Calculated properties

cubic C(110) on top of cubic GaN(110) | r2SCAN+rVV10 with HSE06 band edges | valence band offset (C relative to GaN) 0.681 eV | conduction band offset (C relative to GaN) 2.98 eV; vs lab value: C on GaN: Schottky barrier for holes = 1.68 eV (film, 6.9e+17 carriers per cm³, p-type; CVD monolayer graphene contact annealed at 550 C; thermionic field emission fit, contact resistance vs temperature), Schottky barrier for electrons = 1.24 eV (graphene contact)
rhombohedral RbDyS₂(101̄4) on top of hexagonal MoSe₂(0001) | r2SCAN+rVV10 with HSE06 band edges (remark: 4f levels left out) | valence band offset (RbDyS₂ relative to MoSe₂) 0.0103 eV | conduction band offset (RbDyS₂ relative to MoSe₂) 1.75 eV